Calculated properties

| Compound | Case | Functional | Remark | Result |
|---|---|---|---|---|
| amorphous SiOₓ with x = 1.75 (modelled as Si40O70) | reaction Si-Si + H2 → Si-H + H-Si of one molecule with one Si-Si bond, at one 2.35 Å bond picked as typical, with the attacked Si bonded to 3 O and 1 Si, and the leaving Si to 3 O and 1 Si at angles of 105°, 112° and 116° to the bond, with the molecule beside it, before it reacts | r²SCAN+rVV10 | the glass is a bond-switching model | d(Si_attacked–Si_leaving) 2.35 Å; Si(attacked)–H(attacking, from the molecule) distance 6.00 Å; H···H distance (attacking atom of the molecule to transferred atom) 0.75 Å; separation between the departing silicon and the hydrogen being transferred 5.12 Å |
| Si-rich hydrogenated amorphous silicon nitride (a-SiN:H, 13 at.% H, Si₅₂N₅₆H₁₆ supercell) | reaction Si-Si + HCl → Si-Cl + H-Si of one molecule with one Si-Si bond, at one 2.28 Å bond picked as typical, with the attacked Si bonded to 2 N and 2 Si, and the leaving Si to 2 N and 2 Si at angles of 86°, 102° and 119° to the bond, with the molecule beside it, before it reacts | r²SCAN+rVV10 | the glass is a bond-switching model | d(Si_attacked–Si_leaving) 2.27 Å; internuclear distance r between the attacked silicon and the chlorine of the attacking molecule 3.71 Å; r(Cl_mol···H_transferred) 1.32 Å; separation between the departing silicon and the hydrogen being transferred 3.13 Å |